Compound; Space group; Case; Theory; Remark; Nearest-neighbour distance dNN of Ta (neighbour: P), charge +1 [Å]
In₄AsP₃; #215; Ta interstitial defect (Taᵢ), ordered phase of the alloy; r²SCAN+rVV10; this charge state isn't settled; 2.41